Ge(TeO3)2 (P2_1/c), Te_i / r2SCAN with HSE06 band edges (remark: further charges may be stable) / unpaired-spin count for q = +4: 0.00 / unpaired-spin count for q = +2: 0.00 / unpaired-spin count for q = +1: 1 / unpaired-spin count for q = 0: 0.00 / unpaired-spin count for q = -2: 0.00
BaAl2Te4 (P4/nbm), (110) surface, half a plane of Ba termination above Te, from the bulk band edges / r2SCAN+rVV10 / electron affinity (EA): 2.12 eV
CdZnSi2P4 (I-4), O_P / hybrid DFT (HSE06) / trap level Et − Ev (+/−): 1.61 eV / trap depth Ec − Et (+/−): 0.53 eV
CuPt-type InGaP2, (11-20) surface, InGaP2 termination above InGaP2, from the bulk band edges / DFT (r2SCAN) / VBM depth below vacuum: 5.27 eV
CaFeO3 (Pnma), (100) surface, ending in 2 O over Ca / DFT (r2SCAN) / WF: 5.80 eV
ZnPdPt2O6 (Cmmm), (010) surface, half a plane of ZnPd termination above 2 O / DFT (r2SCAN) / energy of the lowest unoccupied surface state below the CBM: 0.85 eV / average surface stress (fxx + fyy)/2 (positive in tension): -1.0 N/m
HfSiO4 (I41/amd), Ti on Hf's site next to a vacancy of Si / DFT (r2SCAN) (remark: Ti_Hf–v_Si(-4) may not be converged; Ti_Hf–v_Si can rearrange into a lower defect) / trap level Et − Ev (3−/4−): 2.14 eV
chromium(III) metaphosphate (CrP3O9) (P2_1/c), (001) surface, O (out of 3 O) termination above CrO (out of CrO3), O, O, P, P, half a plane of O, O, O (out of CrO2), 2 O (out of 3 O) and P / r2SCAN+U / local magnetic moment of the topmost Cr atoms: 2.29 Bohr magnetons
Ba2CaTe3 (P-3m1), V_Te, site 2d at 1/3 2/3 0.86, in the growth that favours it most / r2SCAN+rVV10 with HSE06 band edges (remark: further charges may be stable) / formation energy for EF in the middle of the band gap: -0.26 eV
RbC4N5 (P2_1/c), O_N, site 4e at 0.43 0.22 0.77 / r2SCAN with HSE06 band edges / unpaired-spin count for q = +1: 0.00 / unpaired-spin count for q = 0: 1 / unpaired-spin count for q = -1: 0.00
natrotantite (Na2Ta4O11), O_i, in the growth that favours it most / r2SCAN with HSE06 band edges (remark: further charges may be stable) / defect formation energy ΔHD,q (q = +3, EF = EV): -0.68 eV / defect formation energy ΔHD,q (q = +2, EF = EV): -0.05 eV / defect formation energy ΔHD,q (q = +1, EF = EV): 0.89 eV / defect formation energy ΔHD,q (q = 0, EF = EV): 2.30 eV / defect formation energy ΔHD,q (q = -1, EF = EV): 5.02 eV / defect formation energy ΔHD,q (q = -2, EF = EV): 6.94 eV
CdZnTe2 (P3m1), (11-20) surface, CdZnTe2 termination above CdZnTe2, from the bulk band edges / r2SCAN+rVV10 / electron affinity (EA): 4.02 eV
BaZn3Sn4O12 (Im-3), Sb_Sn / r2SCAN with HSE06 band edges / trap level Et − Ev (+/0): 2.95 eV / trap depth Ec − Et (+/0): 0.01 eV
Ba3W2O9 (R-3c), N_O, site 36f at -0.0 0.16 0.09 / r2SCAN with HSE06 band edges (remark: further charges may be stable) / PL FWHM (300 K, electron capture, initial charge 0): 0.69 eV
HfNbO4 (P2_1/c), V_Hf (q = 0), Hf-rich / DFT (r2SCAN) / E_form: 3.57 eV
ScI3 (R-3), Te on I's site, in the growth that favours it most / r2SCAN+rVV10 with HSE06 band edges / formation energy for EF in the middle of the band gap: 1.14 eV
Au2Ga2Sn (P6_3/mmc), (10-11) surface, Ga termination above GaSn / DFT (r2SCAN) / WF: 4.40 eV
Co2GaAl (Fm-3m), (111) surface, half a plane of Al termination above Co / DFT (r2SCAN) / outward relaxation of surface Al atoms relative to the slab center: -0.05 Å
L-Mg2NF, H_i, in the growth that favours it most / r2SCAN with HSE06 band edges / formation energy for EF in the middle of the band gap: 1.05 eV
zinc-blende boron nitride (F-43m), diffusion of boron-site tin via boron vacancies, q = -2 / DFT (r2SCAN) / 3D migration barrier: 4.19 eV
Ca6GaN5 (P63/mcm), (0001) surface, ending in half a plane of Ca over 2 N, from the bulk band edges / hybrid DFT (HSE06) (remark: The ionisation energy lies outside the usual range, so it may be wrong) / VBM depth below vacuum: 2.32 eV
Ba3IrO7 (P4/mbm), (001) surface, half a plane of O termination above BaIrO2 / DFT (r2SCAN) / WF: 5.75 eV
CsYCdSe3 (Cmcm), Mg_Y, in the growth that favours it most / r2SCAN+rVV10 with HSE06 band edges / formation energy for EF in the middle of the band gap: 0.05 eV
monoclinic GaAlO3 (C2/m), Si_Ga / r2SCAN with HSE06 band edges / trap level Et − Ev (+/0): 5.08 eV / trap depth Ec − Et (+/0): 0.05 eV